Simulation summary

We ran r²SCAN on AgLiMgO$_2$ [No. 12] and found that its volume is 11 Å³ per atom. When NaSrAlH$_6$ [No. 216] (+4.5% shear, axes [001] and [110]) is calculated with HSE06, the theoretical smallest direct gap is 3.617 eV, the energy relative to the unstrained cell is 1.816 meV/atom and the shear stress is 1.141 GPa. We ran r²SCAN on Ru$_2$CoAl$_3$ [No. 65] and found that its theoretical band gap is 0.0 eV. When MgZrCu$_4$ [No. 216] is calculated with PET-OMat-S (machine-learned potential), the lowest optical phonon at the zone centre (negative if imaginary) is 103.8 cm⁻¹. We ran r²SCAN on Pb$_2$CdSSe$_2$ [No. 44] and found that its lowest optical phonon at the zone centre (negative if imaginary) is -31.06 cm⁻¹. We ran HSE12s on Sc$_3$CoAl$_3$Ga$_2$ [No. 189] and found that its density of states within about 0.2 eV of the Fermi level is 0.325 states/eV per atom. We ran PET-OMat-S (machine-learned potential) on TiMoCu$_2$Ge$_4$ [No. 99] and found that its elastic constant C44 is 69.63 GPa, its Poisson's ratio (Hill average) is 0.317, its longitudinal speed of sound in a polycrystal is 4.963 km/s, its transverse speed of sound in a polycrystal is 2.567 km/s and its elastic Debye temperature is 347.3 K. When InAlS$_3$ [No. 161] (under uniaxial strain of -3% in the [0001] direction) is calculated with HSE06+BSE, the refractive index at 589 nm with excitons is 3.025. When Mo$_3$S$_3$Se$_2$Te [No. 156] is calculated with HSE06 (remark: doubtful: it includes the strain energy of another functional's geometry), the formation energy is -0.4 eV per atom. When YAlN$_2$ [No. 156] is calculated with rSCAN, the electron effective mass is 0.27 electron masses. When LaHBrI [No. 160] is calculated with HSE06+BSE (remark: doubtful), the binding energy of the lowest direct exciton is 0.551 eV, the energy of the lowest bright exciton is 4.004 eV and the refractive index at 589 nm with excitons is 2.322. When NiCu3Ag2 [P-3m1] is calculated with r2SCAN+rVV10, the formation energy is 0.2 eV per atom.